Calculated properties

Formula & Symmetry & Case & Functional & Remark & Result \\
\hline
cleavage of the Si-C bond of SiF$_3$-CH$_2$OH by water in aqueous solution, with SiF$_3$-CH$_2$OH as a cluster model of a low-k film as made or after a plasma & - & +3 explicit H2O, pure H2O, associative & LC-ωPBE-D3(BJ)/SMD//B3LYP-D4 & this method missed its lab check; the change with temperature is unreliable & log10 k (Eyring, per bond, k in s⁻¹, 80 °C, pure water) -7.6; log10 k (Eyring, per bond, k in s⁻¹, 160 °C, pure water) -5.4 \\
wurtzite AlN co-doped with Sr (4.17% of cation sites) and Ti (4.17% of cation sites) & - & fully relaxed, one Al$_{44}$Sr$_2$Ti$_2$N$_{48}$ SQS, uniform switching through the layered hexagonal (P6_3/mmc) structure & HSE06 on r2SCAN+rVV10 geometries & - & calculated VBM–CBM gap (at the transition state) 2.74 eV \\
Ti5Si3 & P63/mcm & Rh migration by the vacancy mechanism, on Ti's site, paired with a vacancy of Ti, rich limits set by the pure elements or spontaneous vacancies, ignoring other compounds & PBEsol on r2SCAN geometries & the same calculation in r2SCAN missed its lab check; diffusion in real samples may be far faster & activation energy of diffusion with equilibrium vacancies, Ti-rich 5.60 eV; activation energy of diffusion with equilibrium vacancies, Si-rich 4.26 eV \\
wurtzite AlN & P63mc & Sr on Al's site, charge +2, spin 3/2, about Cs symmetry, nucleus: Al with 4 N at 1.84 to 1.91 Å, 1.91 Å from the atom with the most spin, mean of 4 alike & HSE06 & the ground state is unsure; the isotropic part lacks core polarization & isotropic hyperfine parameter a for ²⁷Al -9.04 MHz; b(²⁷Al) = (A$_∥$ − A$_{iso}$)/2 0.26 MHz \\
Bi$_3$SbTe$_6$ & No. 166 & sulfur on the tellurium site, ordered alloy, 6c site with 3 Bi nearest neighbors at an average distance of 3.07 Å & r2SCAN+rVV10 & - & d$_{NN}$(S–Bi) at q = 0 2.75 Å; distance of the S atom from the lattice site, charge 0 0.48 Å \\
an O vacancy near the interface of amorphous Al2O3 on β-Ga2O3(-201) & - & 5.0 Å into the amorphous Al2O3 from interface 1 & r²SCAN & one site in one model; one charge is only metastable; a lower structure may be missing; the same calculation in HSE06 missed its lab check & defect transition energy (+2/+1) measured upward from the top of the β-Ga$_2$O$_3$ valence band 4.10 eV; defect transition energy (+2/0) measured upward from the top of the β-Ga$_2$O$_3$ valence band 3.70 eV \\
a-InGaZnO (In:Ga:Zn = 3:1:1) & - & Ga atom (with a share of the trapped electrons; neighbours O at 1.84, 1.84 and 1.89 Å; nearest metal In at 2.74 Å; 1.67 Å from the defect) at an O vacancy with one H 3.6 Å away (charge -1; as H on metal; the missing O was bonded to 3 In; the metals nearest to the vacant site are Ga at 1.7 Å, In at 1.7 Å, In at 2.3 Å, In at 3.1 Å and In at 3.1 Å) & HSE06 ΔSCF on r2SCAN geometries & not checked against measurements; a learned potential made the glass; it may ionize in a larger cell; metals trap two of the electrons, and in HSE06 such forms are almost never as stable as charge +1; without the cell's charged background, about 0.2 eV higher per unit of positive charge & Ga 2p core-level binding energy shift relative to the Ga average in the defect-free film -0.71 eV \\
t-HfO$_2$ & - & rhodium on the hafnium site, using elemental reference phases for the atomic chemical potentials & rev-vdW-DF2 with HSE06 band edges & not checked against measurements & formation energy (E$_F$ = E$_g$/2) 9.74 eV; stable charge state q at midgap E$_F$ -1 e \\
gas-phase ion-pair formation e⁻ + GeMe3(OSiH3) → GeMe2(OSiH3)⁺ + CH3⁻ + e⁻ & - & - & CCSD(T)//ωB97X-D3(BJ) & not checked against measurements & 0 K thermochemical threshold energy 9.92 eV \\
(0001) surface of β-Si$_3$N$_4$ with 6.0 NH$_2$ nm⁻² and 6.0 NH nm⁻² & - & etch step (*N)2(*NH)SiF + HF(g) → (*N)2SiF2···*NH2 (HF adding across the Si-N back bond (to *NH)), surface area of 1.50 nm² per cell & RPBE//r2SCAN+rVV10 & r2SCAN+rVV10 missed its lab check on barriers & intrinsic barrier from the adsorbed state 1.59 eV; energy of the transition state relative to the isolated reactants 1.20 eV; reverse barrier 0.43 eV \\
reaction 4 Pt(s) + B2H6(g) → 2 Pt2B(s) + 3 H2(g) & - & - & RPBE//rev-vdW-DF2 & not checked against measurements & reaction energy (electronic) -0.84 eV; ΔG$_{rxn}$ (200 °C, each gas at 1 bar) -2.33 eV; ΔG$_{rxn}$ (300 °C, each gas at 1 bar) -2.56 eV; ΔG$_{rxn}$ (400 °C, each gas at 1 bar) -2.81 eV \\
acetylacetonate (acac*) → CH$_3$CCHC(CH$_3$)O* + O* over Al-terminated Ni$_2$Al$_3$(10$\bar{1}$1) & - & acac: acetylacetonate & harmonic transition-state theory on rev-vdW-DF2 & this method missed its lab check on barriers & log10 of the forward rate coefficient in s⁻¹ at 200 °C 10.3; log10 of the forward rate coefficient in s⁻¹ at 300 °C 10.7; log10 of the forward rate coefficient in s⁻¹ at 400 °C 11.0; lg(k$_{rev}$/s⁻¹) at 300 °C, site-normalised, unit coverages -0.7 \\
Sc/H co-substituted tetragonal HfO$_2$ of space group P42/nmc, with Sc on 6.25% of cation sites and H on 3.12% of anion sites & - & stress-free, Hf$_{30}$Sc$_2$O$_{62}$H$_2$ SQS supercell, one configuration & LDA & not checked against measurements; the cell is held, and may deform if free & mean high-frequency relative permittivity 5.25 \\
clean RuAl(110) surface & - & ordered monolayer of the carboxylic acid C12H22O2 (R-COOH → RCOO* + ½ H2, R = undec-10-enyl) & r2SCAN+rVV10 on rev-vdW-DF2 geometries & not checked against measurements; r2SCAN+rVV10's magnetism here may be an artefact; a small difference, which magnifies errors & differential reaction energy per molecule from 3.19 to 3.99 molecules/nm² (negative = favorable) -2.4 eV; differential reaction energy per molecule from 3.99 to 5.32 molecules/nm² (negative = favorable) -2.6 eV \\
MgO & Fm-3m & Al on Mg's site next to Sc on Mg's site, charge +1, spin 1/2, about C2v symmetry, nucleus: O with 1 Al at 1.93 Å, 4 Mg at 2.05 to 2.35 Å and 1 Sc at 2.20 Å, 2.2 Å from the atom with the most spin, mean of 2 alike & HSE06 & - & ¹⁷O A$_{iso}$ -12.3 MHz; ¹⁷O dipolar hyperfine coupling T (A∥ = a$_{iso}$ + 2T) -3.08 MHz; e²qQ/h for ¹⁷O -1.33 MHz; η 0.76; net unpaired spin inside the atomic Voronoi polyhedron 0.035 electrons; s-orbital spin population in the atom's PAW sphere 0.001 electrons \\
Si(100)-(2×1), with one H on each dimer atom & - & band of the symmetric C-H stretch of CH3 bonded to C (one mode per cell) at the reacting site after the step Si-H* + Ru(EtCp)(dmpd) → Si-Ru(EtCp)* + Hdmpd (dmpd = 2,4-dimethylpentadienyl), 1.2 nm² cell & rev-vdW-DF2 & the product may have lower forms & bond length averaged over the stretching bonds 1.103 Å \\
Al$_3$V & No. 139 & mode I cleavage on (101), D0₂₂-type, symmetric Al termination, interplanar gap at the cut 0.85 Å & r²SCAN & - & bonds cut per unit area of the cleavage plane 59.1 per nm²; longitudinal modulus along the plane normal 259 GPa \\
AlGaSb$_2$ & No. 115 & tantalum on the aluminum site, alloy with an ordered atomic arrangement & r2SCAN+rVV10 with HSE06 band edges & - & highest stable defect charge state 1 e; lower limit of the stable charge states 0.00 e \\
a-InGaZnO (In:Ga:Zn = 1:3:2) & - & Ga atom (neighbours O at 1.84, 1.85 and 1.85 Å; H at 1.56 Å; nearest metal Ga at 2.96 Å; 1.56 Å from the defect) at interstitial H (charge -1; as H on metal; nearest metals Ga at 1.6 Å, Zn at 1.8 Å, Ga at 3.1 Å, In at 3.2 Å and Ga at 3.3 Å) & r²SCAN & not checked against measurements; a learned potential made the glass; usually not the lowest form at this charge; without the cell's charged background, about 0.2 eV higher per unit of positive charge; with the core hole its sign may differ & initial-state Ga 1s core-level binding energy shift relative to the Ga average in the defect-free film 0.11 eV; initial-state ΔBE(Ga 1s) vs. the same atom without the defect 0.28 eV \\
a 6-atom Cu cluster on TiN(111), with a full layer of F in the places of the next N & - & lowest form found, unreacted with the surface & PBEsol & the same calculation in r2SCAN+rVV10 missed its lab check; the intact adatom is only metastable; an idealized termination & binding energy per atom relative to isolated adatoms (positive = bound) 2.03 eV; adatom detachment energy (one atom, final state an isolated adatom) 2.93 eV \\
the gas-phase ligand exchange Al(CH3)2Cl + SiCl(CH3)3 → Al(CH3)Cl2 + Si(CH3)4 & - & - & ωB97X-D3(BJ) & - & entropy change of the reaction at 298 K and 1 bar -20.5 J/(mol K); ΔZPE of reaction 3.2 kJ/mol \\
A-La$_2$O$_3$ & - & vacancy-aluminum pair (V$_{O}$–Al$_{La}$), charge +1, spin 1/2, on the O site with 6 La at a mean 2.73 Å, about Cs symmetry, nucleus: O with 1 Al at 1.80 Å and 3 La at 2.52 to 2.68 Å, 5.4 Å from the atom with the most spin, mean of 2 alike & DD-PBE0 on HSE06 geometries & - & ¹⁷O A$_{iso}$ -7.41 MHz; ¹⁷O dipolar hyperfine coupling T (A∥ = a$_{iso}$ + 2T) -1.43 MHz; e²qQ/h for ¹⁷O -1.54 MHz; net unpaired spin inside the atomic Voronoi polyhedron 0.042 electrons \\
thermal atomic layer deposition of iridium on the Ir(100) surface from Ir(EtCp)(cod) followed by H$_2$O & - & doses: 10 Pa for 2 s then 100 Pa for 10 s, with 5 s purges, cod: 1,5-cyclooctadiene & a mean-field microkinetic model on rev-vdW-DF2 (worse than guessing on published processes) & this model missed its lab check; the model has no sink for the precursor's carbon, so any that stays limits growth; rests on which adsorbates are assumed to crowd each other; the precursor may go on decomposing, so the real window may end far lower; the film may be impure; near this end, the cycles swing, perhaps falsely, and their mean is taken & lower limit of the ALD temperature window (scanned from 50 to 400 °C) 275 °C \\
TiN(001)/HfO$_2$(010)/TiN(001) heterostructure with HfO$_2$ in the monoclinic phase & - & N atom (bonded to 4 Ti at 1.97 to 2.23 Å and 1 La at 2.36 Å; bonded to the added La; in the electrode's outer plane) at La on Ti's site (1.0 Å outside the electrode's outer plane) in a stack & LAK ΔSCF on r2SCAN geometries & atoms' shifts narrowly missed their lab check; one small model of the interface; the stack has a lower, rebuilt form; includes a wider rearrangement of the stack & XPS binding-energy shift of N 1s from the same atom's defect-free value -0.43 eV \\